First-principles data

Task: estimate the PBEsol result for fluorine on the hydrogen site (F(H)) in Li₄RhH₄ [I4/m] (1 in 16).
Answer: substitution energy -3.7 eV

Task: estimate the MACE-MPA-0 (machine-learned potential) result for lithium on the zinc site (Li(Zn)) (site 3 of 3) in ordered Mg₀.₄Zn₀.₆O [Cm] (1 in 9).
Answer: substitution energy -0.2 eV